{"compound": "Ti2AlC", "space_group": "P63/mmc", "system": "F trapped at a vacancy of Ti, F next to 3 Ti, one Al atom moved from its own site to a site of Ti, including the vacancy's formation, F taken from HF with release of H2, removed Ti referred to the pure element", "method": "r²SCAN", "remark": "not checked against measurements", "solution energy without ZPE correction [eV]": 2.25, "E_sol (with ZPE) [eV]": 2.19}
{"compound": "clean rutile SnO2(110) slab", "system": "ordered monolayer of the amine C8H19N (R-NH2 → RNH2*, R = octyl), 2.33 molecules/nm², 1 per cell", "method": "rev-vdW-DF2", "remark": "this kind of calculation missed its lab check; sensitive to the slab's thickness; such changes were mostly too negative", "coating-induced work function change Δφ from the vacuum level shift under flat-band conditions [eV]": -2.20}
{"compound": "tetragonal strontium titanate", "system": "Os substitutional on Ti, charge +2, spin 1, about C1 symmetry, nucleus: O with 1 Os at 1.88 Å, 1 Ti at 2.12 Å and 2 Sr at 2.71 to 2.79 Å, 1.88 Å from the atom with the most spin, mean of 2 alike", "method": "PBEsol on HSE06 geometries", "remark": "some of the distortion may be the host's own; the sign means little, as η is near 1", "¹⁷O C_Q [MHz]": -2.44}
{"compound": "IGZO (InGaZnO4)", "space_group": "P2/m, no. 10", "system": "Zn antisite on the Ga site paired with a N substitutional on O, cation-ordered structure, O site coordinated by 2 Ga + 2 Zn (mean distance 2.03 Å), total magnetic moment 1 μB for q = -1 and 0 μB for q = -2", "method": "r²SCAN + one-dimensional multiphonon theory with HSE06 coupling", "remark": "the pair isn't bound at some charges; other routes probably dominate; such values missed their lab check badly, and real capture can be far faster", "direct multiphonon hole capture cross-section at room temperature, charge state -2 [cm²]": 2.9e-17}